Calculated properties

L10 FeNi(110) surface (space group P4/mmm), 5.2 Å thin film by PBEsol → mean nearest-neighbour distance 2.442 Å, film thickness t from the outermost nuclear positions 3.457 Å, shortest nearest-neighbor distance 2.431 Å
Ta2W3 (space group P4/mmm), (101) surface, 12.5 Å film by r2SCAN → mean nearest-neighbour distance 2.699 Å, film thickness t from the outermost nuclear positions 11.73 Å, shortest nearest-neighbor distance 2.549 Å
Ba₂PoMnO₆(110) surface (space group Fm-3m), 8.7 Å thin film by r2SCAN (remark: not the ground state) → mean nearest-neighbour distance 2.090 Å, film thickness t from the outermost nuclear positions 8.194 Å, shortest nearest-neighbor distance 1.709 Å
NaLiTeF₆ (space group P312) by PBEsol (remark: doubtful) → mean nearest-neighbour distance 2.116 Å, unit-cell parameter a 5.575 Å